When one impact of a neutral 50 eV Ar atom on Si(100)-(2×1) with Br-saturated dimers (1 Br on each dimer Si) (incident at 30° from the normal, on a line that passes 1.73 Å from Br 2.1 Å above the top and 1.54 Å from Si 1.2 Å below the top, slab at 0 K, at the moment of the greatest force on the projectile) is calculated with HSE06 on r²SCAN geometries (remark: not checked against measurements; one trajectory, not a mean), the potential energy U, with U = 0 for the slab at rest and the projectile infinitely far away is 23.41 eV.

When one impact of a neutral 15 eV Ar atom on free sheet of graphene (incident along the normal, on a line that passes 1.10 Å from C at the top and 1.11 Å from C at the top, slab at 0 K, at the moment of the greatest force on the projectile) is calculated with RPBE on r²SCAN geometries (remark: not checked against measurements; one trajectory, not a mean), the potential energy U, with U = 0 for the slab at rest and the projectile infinitely far away is 9.56 eV.

When one impact of a neutral 25 eV Ar atom on bare monoclinic HfO2(-111) slab (incident 30° off normal, on a line 1.97 Å from O 1.0 Å below the top and 0.48 Å from Hf 1.5 Å below the top, slab at 0 K, at peak force on the projectile) is calculated with r2SCAN meta-GGA (remark: not checked against measurements; one trajectory, not a mean), the potential energy U, with U = 0 for the slab at rest and the projectile infinitely far away is 17.48 eV.

When one impact of a neutral 35 eV Ar atom on (2×1)-reconstructed Si0.5Ge0.5(100) surface with every dimer atom capped by a single Cl (perpendicular impact 0.1 Å from the topmost atom (Cl), trajectory 0.10 Å from Cl at +2.0 Å relative to the top and 0.75 Å from Ge at the top, substrate T = 0 K, at the time of greatest force on the projectile) is calculated with r²SCAN+rVV10 on r²SCAN geometries (remark: not checked against measurements; one trajectory, not a mean), the potential energy U, with U = 0 for the slab at rest and the projectile infinitely far away is 18.68 eV.

We ran r²SCAN+rVV10 on r²SCAN geometries on one impact of a neutral 5 eV Cl atom on WS2 in the monolayer limit (incident along the normal, aimed at a point 0.1 Å from the highest W atom, on a line that passes 1.77 Å from S at the top and 1.80 Å from S at the top, slab at 0 K, at the moment of the greatest force on the projectile) (remark: not checked against measurements; one trajectory, not a mean) and found that its potential energy U, with U = 0 for the slab at rest and the projectile infinitely far away is 3.39 eV.

When one impact of a neutral 25 eV He atom on rearranged form of amorphous Si3N4 with F and NH (incident along the normal, aimed at a point 0.1 Å from the highest Si atom, on a line that passes 0.69 Å from F 0.6 Å above the top and 0.10 Å from Si 0.8 Å below the top, slab at 0 K, at the moment of the greatest force on the projectile) is calculated with r2SCAN meta-GGA (remark: not checked against measurements; one trajectory, not a mean; a learned potential made the glass), the potential energy U, with U = 0 for the slab at rest and the projectile infinitely far away is 11.72 eV.

We ran PBEsol on r²SCAN geometries on one impact of a neutral 50 eV Ar atom on clean Mo(110) (0° incidence, aimed 0.1 Å from the midpoint of the widest opening between the uppermost atoms, line of flight 1.56 Å from a top-layer Mo atom and 1.72 Å from a second top-layer Mo atom, T_slab = 0 K, at the force maximum on the projectile) (remark: not checked against measurements; one trajectory, not a mean) and found that its potential energy U, with U = 0 for the slab at rest and the projectile infinitely far away is 26.75 eV.